First-principles data

ordered Ga<sub>0.375</sub>Al<sub>0.625</sub>As (space group R3m, No. 160), with the lattice vectors of Ga<sub>3</sub>Al<sub>5</sub>P<sub>8</sub> by HSE06 hybrid DFT → calculated E<sub>g</sub> (direct) 2.537 eV
TaSiC2 (space group R3m) by r2SCAN meta-GGA → density of states within about 0.2 eV of the Fermi energy 0.362 states/eV per atom, average band velocity magnitude at E<sub>F</sub> 3.748 10⁵ m/s
SrPtAgGe<sub>2</sub> (space group F222, No. 22) by r²SCAN+rVV10 → density of states within about 0.4 eV of the Fermi energy 0.441 states/eV per atom
Ta<sub>3</sub>Ir<sub>6</sub>CuAu<sub>2</sub> (space group Immm, No. 71) by MACE-MPA-0 (machine-learned potential) → polycrystalline transverse sound velocity 2.407 km s⁻¹, Debye temperature Θ<sub>D</sub> from the average sound velocity 322.9 K
ordered InAs<sub>0.8</sub>Sb<sub>0.2</sub> (space group I-4, No. 82), shear strain of +3.6% between the [001] and [110] directions by DFT (PBEsol) → softest optical mode frequency at q = 0 (negative if unstable) 52.18 cm⁻¹
LaIr2 (space group Fd-3m), on the lattice of NdIr2 by DFT (PBEsol) → density of states within about 0.2 eV of the Fermi energy 0.538 states/eV per atom
Ca2ReNi2 (space group C2/m) by HSE06 hybrid DFT → E<sub>f</sub> 0.26 eV atom⁻¹
Na6Ga2As3P (space group Cm), on the lattice of Na6Al2As3P by HSE06 hybrid DFT → calculated bandgap 1.51 eV
PbCdSnS<sub>3</sub> (space group P3m1, No. 156) by MS2 → E<sub>f</sub> -0.47 eV atom⁻¹
MgPbPAs (space group I2<sub>1</sub>2<sub>1</sub>2<sub>1</sub>, No. 24) by WC → cell volume per atom 27.5 Å³ per atom
ordered AlI<sub>0.5</sub>Cl<sub>0.5</sub>Br<sub>2</sub> (space group P1, No. 1) by r²SCAN+D3(BJ) → softest optical mode frequency at q = 0 (negative if unstable) 64.38 cm⁻¹
Mn<sub>2</sub>Ga<sub>2</sub>Ge (space group P-3m1, No. 164) by HSE06 hybrid DFT (remark: doubtful) → softest optical mode frequency at q = 0 (negative if unstable) 89.66 cm⁻¹
In<sub>3</sub>Al<sub>4</sub>P<sub>4</sub>Sb<sub>3</sub> (space group R3m, No. 160) by rMS-RPBEl (remark: doubtful: it includes the strain energy of another functional's geometry) → E<sub>f</sub> -0.23 eV atom⁻¹
Mg<sub>2</sub>ZnSe<sub>2</sub>Te (space group I-4m2, No. 119) by PET-OMat-S (machine-learned potential) → E<sub>f</sub> -0.92 eV atom⁻¹
Mg4ZnO5 (space group R-3m) by MACE-MPA-0 (machine-learned potential) → Hill shear modulus 94.50 GPa, Hill-averaged Young's modulus 235.1 GPa, C11 301.2 GPa, C12 85.53 GPa, C13 71.49 GPa, C33 317.1 GPa
BaLaIr2Ge6 (space group Amm2) by DFT (PBEsol) (remark: without LO-TO splitting) → highest-frequency Γ mode without LO–TO splitting 261 cm⁻¹
Y<sub>2</sub>RhGe (space group Amm2, No. 38) by DFT-LDA (remark: doubtful: it includes the strain energy of another functional's geometry) → E<sub>f</sub> -0.88 eV atom⁻¹
ZrTi<sub>5</sub>N<sub>6</sub> (space group P-3m1, No. 164) by r2SCAN meta-GGA → E<sub>f</sub> -1.92 eV atom⁻¹
Rh<sub>3</sub>Sn (space group I4/mmm, No. 139), -3% equibiaxial strain in (100) by HSE06 hybrid DFT → cell volume per atom 14.5 Å³ per atom
silicon ditelluride (space group I-42d, No. 122), uniaxial strain ε = -0.8% along [001] by r2SCAN meta-GGA → cell volume per atom 34.6 Å³ per atom
MgHfN<sub>2</sub> (space group R-3m, No. 166) by OFR2 → calculated bandgap 1.30 eV
Ca<sub>2</sub>ScNbO<sub>6</sub> (space group R-3, No. 148), with the lattice vectors of Sr<sub>2</sub>ScNbO<sub>6</sub> by r2SCAN meta-GGA → calculated E<sub>g</sub> (direct) 3.681 eV
Y3Cu2Ag (space group P4/mmm) by DFT (PBEsol) → c-axis resistivity scaling figure of merit (ρ<sub>0λ</sub>) 14.88 10⁻¹⁶ Ω m²
Mg<sub>2</sub>Zn<sub>4</sub>SSe<sub>2</sub>Te<sub>3</sub> (space group Pm, No. 6) by r²SCAN+D4 → orientationally averaged electronic relative permittivity ε<sub>r</sub>,∞ 6.164, zero-frequency electronic refractive index (directional average) 2.483